Simulation summary

## SrZrAu2 in P4/mmm, #123
MS0 results
density of states within about 0.2 eV of the Fermi energy: 0.717 states/eV per atom
Fermi-surface average of vF: 3.996 10⁵ m/s